First-principles data

* a-In-Zn-O (cation ratio In:Zn = 2:1), In atom (bonded to 5 O and 1 H; to 5 O without the defect; 1.92 Å from the defect) at interstitial H (charge -1; as H on metal; nearest metals In at 1.8 Å, In at 1.9 Å, Zn at 2.9 Å, In at 3.0 Å and Zn at 3.4 Å): r2SCAN meta-GGA (remark: not checked against measurements; a learned potential made the glass; usually not the lowest form at this charge; without the cell's charged background, about 0.2 eV higher per unit of positive charge; with the core hole its sign may differ) initial-state indium 1s core-electron binding energy minus its mean value in the film without defects 0.14 eV, change in the atom's initial-state In 1s binding energy on introducing the defect 0.10 eV
* Si2N2O (Cmc21), interstitial H next to interstitial H, charge 0, Cs symmetry, atom: the other of the defect's two H, with 1 H as neighbours: r2SCAN meta-GGA Einstein frequency along the stiffest axis (all other atoms fixed) 3183 cm^-1, Einstein wavenumber along the intermediate principal axis (all other atoms fixed) 523 cm^-1, lowest vibrational wavenumber from the single-atom partial Hessian (all other atoms frozen) 515 cm^-1
* F/Si(111), reaction H2(g) + F* → H* + HF(g) (exchange with a surface group; the two bonds swap partners) at a surface Si atom, lateral cell area of 1.15 nm²: HSE06-D3(BJ)//r²SCAN+rVV10 with a ωB97M-V cluster correction (remark: not checked against measurements) ΔE‡ (from the adsorbed state) 2.32 eV, ΔE‡ measured from the infinitely separated reactants 2.27 eV, reverse barrier from the adsorbed products 1.61 eV
* shorted FeCAP made of (001)-oriented Pca21 HfO₂ and (111)-oriented, zirconium-terminated ZrN electrodes, 8 cation monolayers, rocksalt ZrN epitaxially strained to the ferroelectric, atomically sharp interfaces, monodomain, P referenced to the Fm-3m fluorite phase: HSE06 band edges on the r²SCAN+rVV10 line-up (remark: this method missed its lab check; the electrode is strained by up to 6.9%) electron barrier height for polarization directed away from the interface 1.59 eV, electron Schottky barrier height with polarization pointing toward the interface 1.06 eV, hole Schottky barrier height with polarization pointing away from the interface 4.51 eV, depth of the valence-band maximum below the electrode Fermi level (P toward the interface) 5.05 eV
* CH₂CH₂I* → C₂H₄* + I* on Ru(0001): harmonic transition-state theory on r²SCAN+rVV10//rev-vdW-DF2 (remark: the same calculation in rev-vdW-DF2 missed its lab check on barriers; no saddle, as the path falls straight to the products; a reactant or product has no intact minimum) lg(k_rev/s⁻¹) at 300 °C, site-normalised, unit coverages -6.7
* reaction Sc(Me-amd)(Cp)* → Sc(Me-amd)* + (Cp)* on Al/Sc-terminated Al3Sc(111), Me-amd: N,N'-dimethylacetamidinate: optB88-vdW//rev-vdW-DF2 (remark: this method puts whole depositions too far uphill) reaction energy with each species adsorbed separately 0.89 eV
* gas-phase reaction HfCpCl3 + Si(OSiH3)3 → HfCpCl2 + SiCl(OSiH3)3, second reactant: a molecular model of an E′ centre, which is a threefold Si with an unpaired electron; surface modeled: silica: ωB97X-D3(BJ) distance between the Hf and Cl atoms of the reacting bond in the first reactant 2.35 Å, Mayer bond order of the first reactant's reacting hafnium–chlorine bond 1.10, first reactant's Hirshfeld charge on hafnium 0.56 e
* amorphous multicomponent oxide with In, Ga and Zn cations in a mole ratio of 2:1:1, In atom (with a share of the trapped electrons; neighbours O at 2.12, 2.19, 2.26 and 2.32 Å; nearest metal Ga at 2.67 Å; 1.79 Å from the defect) at an O vacancy (charge 0; the missing O was bonded to 3 In and 1 Ga; nearest metals In at 1.8 Å, Ga at 1.9 Å, In at 2.6 Å, In at 3.4 Å and In at 3.6 Å): r²SCAN ΔSCF (remark: not checked against measurements; a learned potential made the glass) In 3d core-level shift (CLS) from the mean In binding energy in the pristine film -0.37 eV
* amorphous In-Ga-Zn oxide (In:Ga:Zn = 1:2:1), In atom (neighbours O at 2.14, 2.17, 2.19, 2.19 and 2.20 Å; nearest metal Zn at 3.10 Å; 1.94 Å from the defect) at an O vacancy (charge +1; the missing O was bonded to 1 In, 2 Ga and 1 Zn; nearest metals Ga at 1.8 Å, In at 1.9 Å, Ga at 2.5 Å, Zn at 2.6 Å and Ga at 3.8 Å): HSE06 on r²SCAN geometries (remark: a learned potential made the glass; this form is never the stable one in HSE06) s-like net spin within the atom's PAW radius 0.038 electrons, p spin population ρ_p inside the atom's PAW sphere 0.033 electrons, local d spin magnetization in the PAW sphere 0.012 electrons
* CH₃ adsorbed on a (111) iridium surface already carrying 1.9 ethylcyclopentadienyl ligands per square nanometer, lateral cell area: 1.61 nm²: r²SCAN+rVV10//rev-vdW-DF2 (remark: the same calculation in rev-vdW-DF2 missed its lab check on clean surfaces; the clean surface's cell may differ in width) change in adsorption energy relative to the clean surface (positive = weaker binding) 0.15 eV
* amorphous multicomponent oxide with In, Ga and Zn cations in a mole ratio of 1:3:6, O atom (bonded to 1 In, 1 Ga and 2 Zn at 1.88 to 2.25 Å), melt-quench model no. 2, without defects: HSE06 on r²SCAN geometries (remark: such values missed their lab check; a learned potential made the glass) oxygen-17 quadrupolar coupling C_Q -2.36 MHz
* the reaction Ti(NH2)F* → Ti(HF)(NH)* on N/Ti-terminated TiN(100): harmonic transition-state theory on optB88-vdW//rev-vdW-DF2 (remark: the same calculation in rev-vdW-DF2 missed its lab check on barriers; probably too high; only an estimate, as no saddle converged; a reactant or product has no intact minimum) log10(k_1/s⁻¹), forward step, T = 200 °C -16.4, log10(k_1/s⁻¹), forward step, T = 300 °C -10.9, log10(k_1/s⁻¹), forward step, T = 400 °C -7.0
* amorphous InGaZnO4 of low density (4.75 g/cm³), O atom (bonded to 2 Ga and 2 Zn; 3.71 Å from the defect) at interstitial H (charge -1; as a hydroxyl; nearest metals Ga at 2.4 Å, In at 2.5 Å, In at 2.6 Å, In at 2.8 Å and Ga at 3.0 Å): r2SCAN meta-GGA (remark: such values missed their lab check; a learned potential made the glass; it may ionize in a larger cell; metals trap two of the electrons, and in HSE06 such forms are almost never as stable as charge +1) oxygen-17 quadrupolar coupling C_Q -2.89 MHz, η_Q 0.45
* free pair of neutral phosphorus and xenon atoms, lowest state found, head-on (180° c.m. scattering), c.m. energies: scalar-relativistic PBE0 (remark: not checked against measurements) closest-approach distance at 1000 eV 0.576 Å, closest-approach distance at 3000 eV 0.3856 Å
* the second intermediate in the aqueous cleavage of the Si-O bond of Si(OH)3-OSn(OH)3 (a cluster model of a silicate of Sn) by F⁻, 3 further explicit waters, etchant at 1 mol/L, associative path; at this point: adduct: ωB97M-V/SMD//B3LYP-D4 Wiberg bond index of the Si–O bond to the leaving group 0.46, IAO net charge q(Si) of the central atom 1.91 e, intrinsic atomic orbital (IAO) charge of the departing oxygen -0.86 e, Wiberg index of the Si–F bond just formed 0.49
* bixbyite indium oxide (Ia3̄, no. 206), sulfur dopant on an oxygen site, charge +1, spin 1/2, about C1 symmetry, nucleus: S with 4 In at 2.36 to 2.81 Å and 1 O at 2.38 Å, part of the defect and with the most spin: DD-PBE0 on HSE06 geometries (remark: this charge is never the stable one) C_Q(³³S) -25.3 MHz, net unpaired spin inside the atomic Voronoi polyhedron 0.425 electrons
* free pair of neutral manganese and lanthanum atoms, classical trajectories on the repulsive branch of the lowest potential curve found, at the stated c.m. energy: scalar-relativistic r²SCAN (remark: not checked against measurements) transport cross section at 100 eV 4.03 Å², transport cross section at 300 eV 2.65 Å², transport cross section at 1000 eV 1.49 Å², transport cross section at 3000 eV 0.793 Å²
* an adlayer of N(CH3)2 on Al-terminated Al3Ti(110), 1.4 nm² cell: optB88-vdW//rev-vdW-DF2 (remark: not checked against measurements) average formation energy per adsorbate at a coverage of 0.7 nm⁻², relative to gas-phase CH₄, NH₃ and H₂ 0.66 eV, average formation energy per adsorbate at a coverage of 1.4 nm⁻², relative to gas-phase CH₄, NH₃ and H₂ 0.66 eV, average formation energy per adsorbate at a coverage of 2.1 nm⁻², relative to gas-phase CH₄, NH₃ and H₂ 0.68 eV, average formation energy per adsorbate at a coverage of 2.9 nm⁻², relative to gas-phase CH₄, NH₃ and H₂ 0.73 eV, average formation energy per adsorbate at a coverage of 3.6 nm⁻², relative to gas-phase CH₄, NH₃ and H₂ 0.78 eV, average formation energy per adsorbate at a coverage of 4.3 nm⁻², relative to gas-phase CH₄, NH₃ and H₂ 0.85 eV
* PZT 50/50 (R3m, no. 160), niobium dopant on a zirconium site: DD-RSH-CAM (remark: this method missed its lab check on levels) PL band width W(300 K) for hole capture by the 0 state 0.69 eV
* a-Ga-Zn-O (cation ratio Ga:Zn = 2:1), O vacancy holding two H (charge +1; as two H on metals; the missing O was bonded to 2 Ga and 2 Zn; nearest metals Ga at 2.2 Å, Zn at 2.4 Å, Ga at 2.4 Å, Zn at 2.6 Å and Ga at 3.6 Å): HSE06 on r²SCAN geometries (remark: not checked against measurements; a learned potential made the glass; this form is never the stable one in HSE06) RMS field spread σ_B of the whole In, Ga and H EPR hyperfine pattern about its center of gravity 18.4 mT, square root of the second central moment of the full EPR spectrum due to In, Ga and H hyperfine interactions without the nucleus contributing most 7.6 mT, unpaired-spin participation ratio relative to the cell size (about 170 atoms) 0.033
* step in which adsorbed C₂H₄ and adsorbed O react to give adsorbed CH₂CH and adsorbed OH on Cu(111): optB88-vdW//rev-vdW-DF2 (remark: the same calculation in rev-vdW-DF2 missed its lab check) E_a relative to separately adsorbed reactants 1.06 eV
* oxygen vacancy near the a-ZrO₂/a-Al₂O₃ interface, 0.9 Å into the amorphous Al2O3 from interface 1, total charge +1, reaction: H in the O vacancy → the vacancy + H on a nearby anion: HISS (remark: one path at one site in one model; not checked against measurements) E_TS − E_IS 3.31 eV
* gaseous Ge(OMe)3, name: trimethoxogermanium: PBE0-D3(BJ)//ωB97X-D3(BJ) (remark: not checked against measurements) vertical ionization energy 8.18 eV, adiabatic ionization potential 7.12 eV, vertical first electron affinity 1.45 eV, adiabatic EA 2.44 eV, VDE of the anion 3.16 eV
* CuZrSi₂ (P4/nmm, no. 129): r²SCAN + Boltzmann transport with electron-phonon scattering (remark: this method missed its lab check on Hall coefficients for a constant mean free path) ordinary R_H at 295 K (H ∥ a, low-field limit, negative if electron-like) 5.25 ×10⁻¹⁰ m³/C, ordinary weak-field Hall coefficient at 295 K with the field along the c axis (negative for electron-like carriers) 0.470 ×10⁻¹⁰ m³/C, direction-averaged ordinary low-field Hall coefficient R_H at 295 K (negative for electrons) 3.65 ×10⁻¹⁰ m³/C, phonon-limited Hall mobility at 295 K from direction-averaged transport coefficients 16 cm²/Vs